Simulation summary

According to r2SCAN+rVV10, an isolated Pt atom adsorbed on the basal plane of single-layer 1T-SnS2 has a minimum adatom–S distance at the TS of the lowest-barrier hop of 2.30 Å, a vertical distance above the clean surface's outermost atom at the saddle of the minimum-barrier hop of 1.00 Å, a QTAIM (Bader) charge at the saddle point of the lowest-barrier hop of 0.05 e and a magnitude of the adatom's Hirshfeld spin moment at the transition state of the lowest-barrier hop of 0.00 μB.